DFT results

Al<sub>2</sub>Ir<sub>2</sub>MnNiV<sub>2</sub> (P-4m2) by r²SCAN -> ratio of absorption cross-section to particle volume for a small sphere suspended in water at wavelengths of 400 to 700 nm 12 μm²/μm³, ratio of absorption cross-section to particle volume for a small sphere suspended in water at wavelengths of 700 to 1350 nm 5.6 μm²/μm³
Ca3LaIn4 (P4/mmm) by r²SCAN -> ratio of absorption cross-section to particle volume for a small sphere suspended in water at wavelengths of 400 to 700 nm 21 μm²/μm³, ratio of absorption cross-section to particle volume for a small sphere suspended in water at wavelengths of 700 to 1350 nm 5.6 μm²/μm³
D022-Ga<sub>3</sub>Ti by r²SCAN -> ratio of absorption cross-section to particle volume for a small sphere suspended in water at wavelengths of 400 to 700 nm 7.4 μm²/μm³, ratio of absorption cross-section to particle volume for a small sphere suspended in water at wavelengths of 700 to 1350 nm 4.5 μm²/μm³
CuFeSc<sub>2</sub> (Fm-3m) by r²SCAN -> ratio of absorption cross-section to particle volume for a small sphere suspended in water at wavelengths of 400 to 700 nm 22 μm²/μm³, ratio of absorption cross-section to particle volume for a small sphere suspended in water at wavelengths of 700 to 1350 nm 4.4 μm²/μm³
Al<sub>2</sub>MnNi (P4/mmm) by r²SCAN -> ratio of absorption cross-section to particle volume for a small sphere suspended in water at wavelengths of 400 to 700 nm 16 μm²/μm³, ratio of absorption cross-section to particle volume for a small sphere suspended in water at wavelengths of 700 to 1350 nm 9.2 μm²/μm³
ErAu4 (I4/m) by r²SCAN -> ratio of absorption cross-section to particle volume for a small sphere suspended in water at wavelengths of 400 to 700 nm 17 μm²/μm³, ratio of absorption cross-section to particle volume for a small sphere suspended in water at wavelengths of 700 to 1350 nm 4.3 μm²/μm³
InIrZr (P-62m) by r²SCAN -> ratio of absorption cross-section to particle volume for a small sphere suspended in water at wavelengths of 400 to 700 nm 8.5 μm²/μm³, ratio of absorption cross-section to particle volume for a small sphere suspended in water at wavelengths of 700 to 1350 nm 4.4 μm²/μm³
Al<sub>4</sub>Ir<sub>2</sub>Y (Pnma) by r²SCAN -> ratio of absorption cross-section to particle volume for a small sphere suspended in water at wavelengths of 400 to 700 nm 20 μm²/μm³, ratio of absorption cross-section to particle volume for a small sphere suspended in water at wavelengths of 700 to 1350 nm 4.7 μm²/μm³
Sr3Mg2Pd4 (C2/m) by r²SCAN -> ratio of absorption cross-section to particle volume for a small sphere suspended in water at wavelengths of 400 to 700 nm 33 μm²/μm³, ratio of absorption cross-section to particle volume for a small sphere suspended in water at wavelengths of 700 to 1350 nm 7.6 μm²/μm³
GeNb<sub>2</sub>V<sub>3</sub> (R-3m) by r²SCAN -> ratio of absorption cross-section to particle volume for a small sphere suspended in water at wavelengths of 400 to 700 nm 12 μm²/μm³, ratio of absorption cross-section to particle volume for a small sphere suspended in water at wavelengths of 700 to 1350 nm 4.1 μm²/μm³
Au<sub>4</sub>Ge<sub>3</sub>La<sub>2</sub>Sb (P-4m2) by r²SCAN -> ratio of absorption cross-section to particle volume for a small sphere suspended in water at wavelengths of 400 to 700 nm 15 μm²/μm³, ratio of absorption cross-section to particle volume for a small sphere suspended in water at wavelengths of 700 to 1350 nm 4.9 μm²/μm³
CaGaPt<sub>2</sub>Zn (I-4m2) by r²SCAN -> ratio of absorption cross-section to particle volume for a small sphere suspended in water at wavelengths of 400 to 700 nm 21 μm²/μm³, ratio of absorption cross-section to particle volume for a small sphere suspended in water at wavelengths of 700 to 1350 nm 6.1 μm²/μm³